Task: estimate the TASK result for near-interfacial Si-site C in the SiO2/4H-SiC(11-20) system (0.9 Å into 4H-SiC from interface 1, site bonded to 3 C + 1 O) (remark: one site in one model; one charge is only metastable; the same calculation in HSE06 missed its lab check).
Answer: +2/+1 CTL referenced to the 4H-SiC VBM -0.98 eV, +1/0 CTL referenced to the 4H-SiC VBM -0.43 eV and -1/-2 CTL referenced to the 4H-SiC VBM 3.14 eV

Q: What does HSE give for a near-interface V_Ga for SiO2 on polar-face GaN (d = 3.3 Å from interface 1 into GaN, (0001) Ga-face of GaN abutting SiO2, NN: 4 N) (remark: one site in one model; the defect moves or rebonds away from this site)?
A: The total spin magnetisation in charge state +4 is 1 Bohr magnetons, the shortest distance between N atoms on opposite sides of the vacancy, charge state +4 is 1.11 Å and the largest atomic Hirshfeld spin population, on N, charge state +4 is 0.79 Bohr magnetons.

Task: estimate the r2SCAN with a full core hole result for an O atom (neighbours In at 2.15 Å (which has 5 O), In at 2.21 Å (5 O), In at 2.22 Å (5 O), In at 2.38 Å (6 O); 2.33 Å from the defect) at an O vacancy (charge 0; the missing O was bonded to 2 In and 1 Ga; nearest metals Ga at 1.6 Å, In at 2.0 Å, In at 2.6 Å, In at 3.1 Å and In at 3.4 Å) in amorphous oxide of In and Ga in the atomic ratio 2:1 (broadening = 1 eV, energy calibrated to expt. ZnO peak) (remark: not checked against measurements; a learned potential made the glass).
Answer: O K-edge XAS peak cross-section (1st of 3 peaks) 1.43 Mb, absolute height of the 2nd of 3 peaks in the oxygen K-edge absorption spectrum 0.57 Mb and O K-edge NEXAFS cross section at the 3rd of 3 maxima 0.38 Mb

Task: estimate the RPBE//r2SCAN+rVV10 result for the etch step *Al + *OH + HF(g) + NH3(g) → *Al-F + H2O(g) + NH3(g) (HF turning OH into H2O, with NH3 as the proton's relay) on hydroxyl-terminated α-Al2O3(0001) with 15.3 bridging OH groups per nm² (surface area of 1.37 nm² per cell) (remark: not checked against measurements; a lower path may exist; a surface atom is also pulled from its site).
Answer: backward barrier from the adsorbed product state 0.76 eV

Q: What does HSE06 on r2SCAN geometries give for a Zn atom (bonded to 4 O; 3.91 Å from the defect) at interstitial H (charge -1; as H on metal; nearest metals Ga at 1.6 Å, Ga at 2.4 Å, Zn at 3.0 Å, Zn at 3.2 Å and Zn at 3.3 Å) in amorphous oxide of Ga and Zn in the atomic ratio 1:2 (remark: such values missed their lab check; a learned potential made the glass; usually not the lowest form at this charge; includes a lasting rearrangement of the glass)?
A: The ⁶⁷Zn NQCC (C_Q) is 19.9 MHz.

Task: estimate the r²SCAN result for an O atom (bonded to 4 Zn; 2.78 Å from the defect) at an O vacancy holding one H (charge -1; as H on metal; the missing O was bonded to 1 Ga and 3 Zn; nearest metals Ga at 1.6 Å, Zn at 1.7 Å, Zn at 2.1 Å, Zn at 2.2 Å and Zn at 3.0 Å) in amorphous Ga-Zn oxide (Ga:Zn = 1:5) (remark: not checked against measurements; a learned potential made the glass; it may ionize in a larger cell; metals trap two of the electrons, and in HSE06 such forms are almost never as stable as charge +1; without the cell's charged background, about 0.2 eV higher per unit of positive charge; with the core hole its sign may differ).
Answer: initial-state O 1s core-level binding energy shift relative to the O average in the defect-free film 0.41 eV and change in the atom's initial-state O 1s binding energy on introducing the defect -0.14 eV

Task: estimate the optB88-vdW//rev-vdW-DF2 result for atomic H adsorbed on Si-terminated C54-TiSi2(111) precovered with 13.9 H per nm² (in-plane cell area 1.36 nm²) (remark: the same calculation in rev-vdW-DF2 missed its lab check on clean surfaces; the surface itself rearranges; may include a further rebuilding of the surface).
Answer: ΔE_form, H2(g) reference -0.15 eV and change in adsorbate binding energy from the clean surface (positive = weakened, negative = strengthened) 0.10 eV

Q: What does DD-PBE0 on HSE06 geometries give for a Ru dopant on a Si site in 4H-SiC (4H polytype, charge +1, spin 1/2, on the hexagonal site of Si, about C1 symmetry, nucleus: Si with 4 C at 1.87 to 1.90 Å, 3.11 Å from the atom with the most spin) (remark: sensitive to the k-mesh; rough, as it's sensitive to the k-mesh; the isotropic part lacks core polarization)?
A: The isotropic part of the ²⁹Si hyperfine tensor is -16.6 MHz and the ²⁹Si dipolar hyperfine coupling T (A∥ = a_iso + 2T) is -2.54 MHz.

Task: estimate the r²SCAN result for one impact of a neutral 25 eV Ar atom on bare MgO(100) (incident along the normal, aimed at a point 0.1 Å from the highest Mg atom, on a line that passes 0.10 Å from Mg at the top and 0.09 Å from O 2.1 Å below the top, slab at 0 K, at the moment of the greatest force on the projectile) (remark: not checked against measurements; one trajectory, not a mean).
Answer: potential energy change ΔE_pot from the resting slab and far-off projectile 11.26 eV

Task: estimate the r2SCAN+rVV10 result for the band of the Si-O stretch of O bonded to Hf and Si (mixed with the bend of OH bonded to Hf and Si; one mode per cell) at the reacting site after the step O-H* + HfCl4 → O-HfCl3* + HCl on (10-10) surface of α-quartz SiO2 bearing 7.6 vicinal silanols per nm² (in-plane cell area of 1.3 nm²) (remark: the product may have lower forms).
Answer: average length of the bonds undergoing the stretching vibration 1.599 Å, Cartesian spring constant between the bonded atoms along the internuclear axis 26.6 eV/Å² and contrib. of named motion to band 36 %

Q: What does r²SCAN give for an In atom (bonded to 5 O; to 6 O without the defect; 3.94 Å from the defect) at an O vacancy (charge +2; the missing O was bonded to 3 In and 1 Zn; nearest metals In at 2.3 Å, Zn at 2.4 Å, In at 2.7 Å, In at 2.8 Å and In at 3.0 Å) in amorphous oxide of In and Zn in the atomic ratio 2:1 (remark: not checked against measurements; a learned potential made the glass; includes a lasting rearrangement of the glass; without the cell's charged background, about 0.2 eV higher per unit of positive charge; with the core hole its sign may differ)?
A: The initial-state In 1s core-level binding energy shift relative to the In average in the defect-free film is -0.28 eV and the change in the atom's initial-state In 1s binding energy on introducing the defect is 0.14 eV.

Task: estimate the PBEsol at r2SCAN's lattice result for a defect pair of interstitial H and a vacancy on the Zn sublattice in zinc-blende ZnS [No. 216] (-1 charge state, C_3v configuration).
Answer: bond length r(H–S) at the defect centre (64-site cell, one-point Brillouin-zone sampling) 1.381 Å